With phonons alone in PBEsol, at 300 K, with spin-orbit coupling, we obtain for YThP2 (space group P4/mmm) a ρ_ph(300 K) with SOC of 13.69 μΩ-cm and an electronic mean free path ℓ at T = 300 K with spin–orbit interaction of 12.8 nm.

With phonons alone in PBEsol, at 300 K, with spin-orbit coupling, we obtain for Li2PtAl (space group F-43m) a ρ_ph(300 K) with SOC of 7.57 μΩ-cm and an electronic mean free path ℓ at T = 300 K with spin–orbit interaction of 12.6 nm.

With phonons alone in PBEsol, at 300 K, with spin-orbit coupling, we obtain for hexagonal Ga2Th (space group P6/mmm) a ρ_ph(300 K) with SOC of 21.22 μΩ-cm and an electronic mean free path ℓ at T = 300 K with spin–orbit interaction of 21.6 nm.

Calculations on Pd2CuZn (space group Fm-3m) with phonons alone in PBEsol, at 300 K, with spin-orbit coupling yield a ρ_ph(300 K) with SOC of 2.67 μΩ-cm and an electronic mean free path ℓ at T = 300 K with spin–orbit interaction of 59.8 nm.

With phonons alone in PBEsol, at 300 K, with spin-orbit coupling, we obtain for cubic AlIr2Mg (space group Fm-3m) a ρ_ph(300 K) with SOC of 3.92 μΩ-cm and an electronic mean free path ℓ at T = 300 K with spin–orbit interaction of 30.4 nm.

Calculations on ThRh3B (space group Pm-3m) with phonons alone in PBEsol, at 300 K, with spin-orbit coupling yield a ρ_ph(300 K) with SOC of 14.18 μΩ-cm and an electronic mean free path ℓ at T = 300 K with spin–orbit interaction of 58.0 nm.

With phonons alone in PBEsol, at 300 K, with spin-orbit coupling, we obtain for tetragonal Os3Ti2Hf (space group P4/mmm) a ρ_ph(300 K) with SOC of 5.25 μΩ-cm and an electronic mean free path ℓ at T = 300 K with spin–orbit interaction of 47.9 nm.

With phonons alone in PBEsol, at 300 K, with spin-orbit coupling, we obtain for hexagonal PtLi (space group P-6m2) a ρ_ph(300 K) with SOC of 5.58 μΩ-cm and an electronic mean free path ℓ at T = 300 K with spin–orbit interaction of 21.5 nm.